Calculations on the Ta–Sc complex (Ta_{Hf}–Sc_{Hf}) in o-hafnium oxide [Pca21, no. 29] (charge -1, spin 1/2, about C1 symmetry, nucleus: Ta with 7 O at 1.98 to 2.33 Å, part of the defect and with the most spin) with HSE06 hybrid DFT (remark: the electron may be partly the host's own) yield a net spin on the atom (in its Voronoi cell) of 0.712 electrons, a net s spin on the atom (in its PAW sphere) of 0.088 electrons, a net p spin on the atom (in its PAW sphere) of 0.001 electrons, a net d spin on the atom (in its PAW sphere) of 0.705 electrons and a net f spin on the atom (in its PAW sphere) of 0.001 electrons.